DFT results

Crystal	Symmetry	Functional	D(E) averaged from about 0.2 eV below to about 0.2 eV above E<sub>F</sub> [states/eV per atom]
Nb<sub>5</sub>Cr	P4/mmm	mBEEF	1.270
Fe<sub>2</sub>Se<sub>3</sub>	R-3c	rSCAN	0.525